Simulation summary

[HSE06] K2PdTeSe (Imm2): calculated VBM–CBM gap = 1.26 eV
[r2SCAN] V-Rh compound V4Rh5 (I4/mmm): electric field gradient (EFG) Vzz at vanadium nuclei = -1.45 ×10²¹ V/m², ηQ(V) = 0.80, unsigned quadrupole coupling constant (QCC) of V = 1.82 MHz, highest ν_NQR(V) = 0.364 MHz
[r2SCAN] Cu3Al (P4/mmm): nearest-neighbour Cu–Al distance = 2.57 Å, shortest Cu–Cu bond length = 2.57 Å
[r2SCAN] La-Rh-Al compound LaRhAl4 (Pmma): worst-axis ρ0λ = 51.9 ×10⁻¹⁶ Ω m²
[r2SCAN] Sc-Ag-In compound ScAg4In (P6/mmm): perceptual lightness L* = 74, color coordinate a* = 17, CIELAB b* = -1, C* value in CIELAB color space = 17
[r2SCAN] Ta2AlB (P63/mmc) (remark: metallic, and in good metals electrons carry most of the heat): κe (Wiedemann–Franz, 300 K) = 60 W/(m·K), B/G ratio = 1.43, longitudinal sound velocity = 5.63 km/s, transverse elastic wave velocity vt = 3.39 km/s, mean acoustic wave velocity = 3.75 km/s, θ_Debye = 453 K, minimum lattice contribution to the thermal conductivity = 1.1 W/(m·K)
[r2SCAN] Sr4In3Si (strontium indium silicide) (Pmm2) (remark: metallic, and in good metals electrons carry most of the heat): B/G ratio = 1.52, longitudinal sound velocity = 3.74 km/s, transverse elastic wave velocity vt = 2.21 km/s, mean acoustic wave velocity = 2.45 km/s, θ_Debye = 225 K, minimum lattice contribution to the thermal conductivity = 0.43 W/(m·K)
[r2SCAN] Bi2O2(AsO4) (P21/c): ΔHf = -1.22 eV/atom
[r2SCAN shifted to the HSE06 gap] Rb3AgO3 (rubidium silver oxide) (P-1): refractive index at 589 nm in a direction 41° from the a axis = 1.73, refractive index at 589 nm nearly normal to the ac plane = 2.15, index of refraction at 589 nm for light polarized 41° from the c-axis = 2.35
[r2SCAN] TiTaPt2 (P4/mmm): mean atomic spin moment of titanium including its induced spin density = 0.71 μB
[r2SCAN] V6IrSb (vanadium iridium antimonide) (Pm-3): real part of the dielectric constant at a wavelength of 633 nm = -3.0, imaginary permittivity ε″ at 633 nm = 36
[r2SCAN+rVV10] Tl2Nb3Cl9 (thallium niobium chloride) (C2/m): Tl 6s PDOS per atom integrated over occupied states = 2.0, Tl 6s-band center vs. VBM (occupied states) = -4.68 eV, Tl 6p PDOS per atom integrated over occupied states = 0.7, Nb 4d PDOS per atom integrated over occupied states = 3.8, Nb 4d-band center vs. VBM (occupied states) = -3.13 eV, Cl 3p PDOS per atom integrated over occupied states = 5.3
[r2SCAN] LiMg4Os2H13 (lithium magnesium osmium hydride) (P6_3/mmc): first-order pressure coefficient of the electronic gap = 18.1 meV/GPa, calculated volume deformation potential of the band gap aV = -1.24 eV, calculated dE_g^dir/d ln V = -1.24 eV, bulk modulus = 68.4 GPa
[r2SCAN] YAu3Ga2 (C2/m): Fermi-level DOS projected onto Y 4d orbitals (per eV per Y atom) = 0.48, Fermi-level DOS projected onto Au 5d orbitals (per eV per Au atom) = 0.079, Fermi-level DOS projected onto Ga 4s orbitals (per eV per Ga atom) = 0.057, Fermi-level DOS projected onto Ga 4p orbitals (per eV per Ga atom) = 0.33
[r2SCAN+SOC] ordered Ge0.0625Si0.9375 (P-1): ΔSO = 0.063 eV, valence-band spin splitting Δv = 0.00 meV, VB spin-splitting coefficient α = 0.00 eV Å, conduction-band spin splitting Δc = 0.00 meV, spin-splitting coefficient α for conduction electrons = 0.00 eV Å
[r2SCAN] La3Cu4Zn2 (C2/m): ΔHf = -0.25 eV/atom